Calculated properties

amorphous indium zinc oxide (1:5 In:Zn) with one O replaced by N, fourfold oxygen site, bonds before substitution 1.96, 1.98 and 2.00 Å to Zn and 2.23 Å to In, ε_F at the CBM, ½N2 and ½O2 as references / DD-PBE0 (remark: a learned potential made the glass; not checked against measurements, and a related check on crystals missed; one site in one model) / formation energy (charge +1): 5.90 eV / formation energy (charge -1): 3.77 eV
the aqueous oxidation of the Ge-Si bond of GeH2(SiH3)-SiH3 (a cluster model of SiGe) by H2O2 with F⁻, 3 further explicit waters, etchant at 1 mol/L, its parts already together, multistep oxidation / PBE0-D3(BJ)/SMD//B3LYP-D4 (remark: this method missed its lab check; no saddle was found, so a constrained structure stands in for it) / Gibbs energy of the third transition state relative to the separated reactants (Si-O forms, 25 °C): 66.5 kJ/mol
Si vacancy on the Zr-terminated (110) surface of CuAl2-type Zr2Si, most stable termination, unreconstructed / DFT (PBEsol) (remark: not checked against measurements; its lowest form is Zr vacancy plus Zr on Si's site; this ideal face wouldn't be stable in equilibrium) / effective formation energy (against the bulk, stoichiometric crystal at 300 °C): 1.43 eV
interstitial O in amorphous InGaZnO4 of low density (4.75 g/cm³), at a site where it rests at charge 0 as a peroxide ion, with O bonded to Ga at 1.84 Å, and O bonded to Zn at 1.90 Å, In at 2.18 Å / HSE06 hybrid DFT (remark: a learned potential made the glass; not checked against measurements, and a related check on crystals missed; the RPA puts such levels lower in energy; one site in one model) / transition level below conduction band (0/-2): 0.93 eV
amorphous 1:3:2 indium-gallium-zinc oxide, O atom (neighbours Ga at 1.83 Å (which has 3 O), Ga at 1.87 Å (4 O), Zn at 1.99 Å (4 O); 2.79 Å from the defect) at an O vacancy (charge +1; the missing O was bonded to 3 Ga; nearest metals Ga at 1.7 Å, Ga at 1.7 Å, Zn at 3.1 Å, Ga at 3.3 Å and Zn at 3.3 Å) / r2SCAN meta-GGA (remark: not checked against measurements; a learned potential made the glass; this form is never the stable one in HSE06) / isotropic ¹⁷O hyperfine coupling: -30.8 MHz / principal ¹⁷O hyperfine value (smallest in size): -20.3 MHz / principal ¹⁷O hyperfine value (middle in size): -20.6 MHz / principal ¹⁷O hyperfine value (largest in size): -51.6 MHz
isolated neutral Mo–Sb atom pair, lowest state identified, atoms colliding head-on, vs. initial relative kinetic energy / scalar-relativistic PBE0 (remark: not checked against measurements) / distance of closest approach (at 1 eV): 2.032 Å / distance of closest approach (at 3 eV): 1.935 Å / distance of closest approach (at 10 eV): 1.756 Å / distance of closest approach (at 30 eV): 1.525 Å / distance of closest approach (at 100 eV): 1.224 Å / distance of closest approach (at 300 eV): 0.953 Å
elementary step BHN(C(CH3)(NCH3))(CH3)* → BN(C(CH3)(NCH3))(CH3)* + H* on the (111) surface of nickel / rev-vdW-DF2 / B-H distance in the transition state (breaking bond): 1.62 Å / magnitude of the transition state's imaginary frequency (rigid slab): 488 cm-1 / net Bader charge on the adsorbate in the transition state: -0.01 e / zero-point correction to the forward barrier: -0.09 eV
cubic BAs, P in an interstitial position, defect charge of -1 / r2SCAN meta-GGA / distance from P to B (the nearest B): 1.88 Å / stretching force constant between P and B (the nearest B): 13.9 eV/Å² / distance from P to B (the 2nd nearest B): 1.91 Å / stretching force constant between P and B (the 2nd nearest B): 11.6 eV/Å² / distance from P to As (the nearest As): 2.10 Å / stretching force constant between P and As (the nearest As): 20.2 eV/Å²
subsurface interstitial N under the Mo(110) surface, 1.8 N atoms/nm², most stable site up to 2.15 Å deep / rev-vdW-DF2 / height of N above the clean surface's top atoms: -0.79 Å / distance from N to the nearest Mo: 1.94 Å / Bader charge of N: -1.41 e
dissociative ionization of gaseous TiHF2 into TiF2 + H⁺ + 2 e⁻ by electron impact / ωB97M-V//ωB97X-D3(BJ) (remark: not checked against measurements) / thermochemical threshold energy at 0 K: 16.24 eV
Si4O5N2 on Si(001), N atom (bonded to 3 Si at 1.69 to 1.72 Å; 4.9 Å from the defect's centre; 1.9 Å into the amorphous Si4O5N2 from the interface) at interstitial H (charge -1; 1.4 Å into the Si from the interface) in a stack / PBEsol ΔSCF on HSE06 geometries (remark: atoms' shifts narrowly missed their lab check; one small model of the interface) / core-level N 1s binding-energy shift (relative to the same atom without the defect): -0.31 eV / initial-state part of the N 1s shift (relative to the same atom without the defect): -0.30 eV / final-state (screening) part of the N 1s shift (relative to the same atom without the defect): -0.01 eV
perovskite-type SrTiO3 co-doped on the Ti sublattice with 1 Ga and 1 Ta per 4 formula units, most favorable arrangement found, cell and ions relaxed, space group P4, referred to pseudo-cubic axes a ≤ b ≤ c / r2SCAN+rVV10 (remark: this method missed its lab check; functionals disagree on whether it's polar; the cell is polar, so this may be a frozen ferroelectric's response; omits the quantum motion that keeps real SrTiO3 non-polar) / soft-mode frequency along a: 101 cm-1 / soft-mode frequency along b: 101 cm-1 / soft-mode frequency along c: 106 cm-1 / soft-mode share of the ionic permittivity along a: 0.11 / soft-mode share of the ionic permittivity along b: 0.11 / soft-mode share of the ionic permittivity along c: 0.76
gas-phase reaction Y(NMe2)3 → YH(NMe2)2 + MeN=CH2 / ωB97M(2)//PBE0-D3(BJ) (remark: not checked against measurements; the saddle lies below the separated products) / activation enthalpy at 298 K (one step): 102.9 kJ/mol
gas-phase reaction Al(CH3)3 + SiH3OH → Al(OSiH3)(CH3)2 + CH4, second reactant: a molecular model of a lone silanol, in its smallest model; surface modeled: silica / PBE0-D3(BJ)//ωB97X-D3(BJ) (remark: not checked against measurements) / activation enthalpy at 298 K (from separated reactants, singlet path): -33.3 kJ/mol
gaseous WCl5(OH), name: pentachloro(hydroxo)tungsten / r2SCAN-D4//ωB97X-D3(BJ) (remark: not checked against measurements; an electronic state is unsure) / vertical ionization energy: 10.31 eV
gas-phase abstraction Ir(acac)(CO)2 + OH → Ir(CH3C(O)CHC(CH2)O)(CO)2 + H2O, acac: acetylacetonate / ωB97M-V//ωB97X-D3(BJ) / Eckart tunneling factor at the highest transition state (100 °C): 1.5 / Eckart tunneling factor at the highest transition state (200 °C): 1.3 / Eckart tunneling factor at the highest transition state (300 °C): 1.2 / Eckart tunneling factor at the highest transition state (400 °C): 1.1
(0001) face of low quartz (α-SiO2), terminated by geminal silanols at 9.7 per nm², Cl atom (bonded to Ta; Cl-Ta 2.31 Å; one of 4 alike) of intact adsorbed TaCl5, coverage 0.70 × 10¹⁴ cm⁻² / PBEsol ΔSCF on r2SCAN+rVV10 geometries (remark: not checked against measurements) / core-level Cl 2p3/2 binding-energy shift (relative to Cl bonded to Ta in gaseous TaCl5, 2.27 Å from its heavy neighbour): -1.51 eV
a-Si3N4 with an areal density of 4.3 per nm² for NH2 and 4.3 per nm² for NH, reaction [C2H3O2]* + TiCl4 → Cl* + [C2H3O2]TiCl3 at a full inhibitor layer of acetic acid (bound by AcOH + NH2* → C2H3O2* + NH3; 4.3 per nm²), less one molecule per cell,, surface cell area 1.16 nm², p = 10 Pa / transition-state theory on optB88-vdW//r2SCAN+rVV10 (remark: not checked against measurements; its edge-sharing tetrahedra may be unusually reactive; one patch of a glass that a learned potential made; the slab has a lower form; with estimated vibrations) / log10 of the net rate per site in s⁻¹, ignoring competing reactions (150 °C): -12.4 / log10 of the net rate per site in s⁻¹, ignoring competing reactions (250 °C): -7.6 / log10 of the net rate per site in s⁻¹, ignoring competing reactions (350 °C): -5.8
isolated neutral Al–Os atom pair, state: lowest found, energy reference: free atoms / scalar-relativistic PBE0 (remark: not checked against measurements; lacks spin-orbit coupling, which matters here) / interaction energy (0.9 Å apart): 177.6 eV / interaction energy (1 Å apart): 111.3 eV / interaction energy (1.1 Å apart): 70.08 eV / interaction energy (1.2 Å apart): 44.64 eV / interaction energy (1.3 Å apart): 28.76 eV / interaction energy (1.4 Å apart): 18.03 eV
clean W-terminated WC(0001) surface with an adsorbed Pt_4 cluster, prior to any reaction with the substrate / r2SCAN+rVV10 (remark: this method missed its lab check; a larger cell may hold a lower, longer shape) / energy of the heaped or upright form less the flat-lying form: 1.80 eV
Al vacancy on the Al/Li-terminated (110) surface of L1_2 Al3Li, lowest-energy surface reconstruction found within the (1×1) cell / PBEsol + transition-state theory with r2SCAN vibrations (remark: the same calculation in r2SCAN missed its lab check on pure metals' adatoms; this form of the face wouldn't be stable in equilibrium) / log10 of the defect's own diffusion coefficient in cm²/s at 300 °C (along [001]): -9.0
bare TiN(100) slab, reaction HfCl4 → HfCl3* + Cl* at a full inhibitor layer of acetylacetone (enol) (bound by Hacac → C5H7O2* + ½ H2; 3.4 per nm²), 1.78 nm² periodic slab model / r2SCAN+rVV10 (remark: not checked against measurements) / reaction energy (from the separated reactants to the adsorbed products): -0.03 eV
GaAs:Sn (F-43m, [Sn] = 1.4×10²¹ cm⁻³, 6.25% of the Ga sublattice), periodic dopants in the neutral charge state, lattice vectors of the r2SCAN-relaxed undoped host, spin-orbit effects omitted / LAK on r2SCAN geometries (remark: not checked against measurements) / energy of the conduction valley at L relative to the band edge (undoped host): 0.276 eV / change on doping in the energy of the conduction valley at L relative to the band edge: 0.011 eV
Ni2Si in Pnma, 0.2 at.% Si-rich / PBEsol + transition-state theory with r2SCAN vibrations (remark: the same calculation in r2SCAN missed its lab check on diffusion in compounds; a lower path may exist) / Arrhenius activation energy at 300 °C of the net-transport (not tracer) diffusivity of Ni (along a): 1.44 eV / log10 of the net-transport (not tracer) diffusivity of Ni in cm²/s at 100 °C (along a): -23.4 / log10 of the net-transport (not tracer) diffusivity of Ni in cm²/s at 300 °C (along a): -16.6 / log10 of the net-transport (not tracer) diffusivity of Ni in cm²/s at 400 °C (along a): -14.7